[r²SCAN+rVV10 with HSE06 band edges] SnBeAg2Se4 (space group I-42m, no. 121), tin vacancy defect, in the growth environment that most promotes this defect (remark: further charges may be stable): formation energy in the -1 charge state with the Fermi level at the valence band maximum = 2.14 eV, formation energy in the -2 charge state with the Fermi level at the valence band maximum = 3.07 eV, formation energy in the -3 charge state with the Fermi level at the valence band maximum = 4.47 eV